{"formula": "gas-phase proton-transfer reaction HfH₂Cl₂ + H₂ → HfH₃Cl + HCl", "xc": "collision-limit rate theory on ωB97M-V//ωB97X-D3(BJ)", "remark": "this method missed its lab check on rates; no saddle was found, and the real rate may be far lower", "log10 of an upper bound on the rate constant in cm³ molecule⁻¹ s⁻¹ (100 °C, high-pressure limit)": -37.0, "log10 of an upper bound on the rate constant in cm³ molecule⁻¹ s⁻¹ (200 °C, high-pressure limit)": -30.9, "log10 of an upper bound on the rate constant in cm³ molecule⁻¹ s⁻¹ (300 °C, high-pressure limit)": -26.9, "log10 of an upper bound on the rate constant in cm³ molecule⁻¹ s⁻¹ (400 °C, high-pressure limit)": -24.1}